DD-PBE0 run on N_O in a-InGaZnO4 (cooling rate 270 K/ps), at an O site originally bonded to Ga at 1.82 Å, In at 2.13 Å, In at 2.18 Å, Fermi level at the conduction band minimum, against ½N2 and ½O2 (remark: a learned potential made the glass; not checked against measurements, and a related check on crystals missed; one site in one model) finished: charged-state formation energy (q = +1) = 5.93 eV, charged-state formation energy (q = -1) = 3.70 eV
r²SCAN+rVV10//rev-vdW-DF2 run on SiICH2CHCH2 surface species on a NiSi2(111) slab with silicon termination (remark: the same calculation in rev-vdW-DF2 missed its lab check) finished: formation energy (gas-phase reference states: CH4, SiH4, HI, H2) = 0.94 eV